Within r2SCAN with semicore states, a Ga atom (bonded to 4 O at 1.77 to 1.89 Å) in low-density amorphous InGaZnO4 (5.53 g/cm³) (quenched, defect-free, sample ID 3) (remark: such values missed their lab check; a learned potential made the glass) is found to have a quadrupole coupling C_Q of ⁷¹Ga of -24.2 MHz.
the gas-phase dissociative electron attachment e⁻ + B(vinyl)2 → B(vinyl) + C2H3⁻ was studied in B2GP-PLYP-D3(BJ)//ωB97X-D3(BJ) (remark: not checked against measurements; spin-contaminated), where its thermochemical threshold energy at 0 K equals 3.48 eV.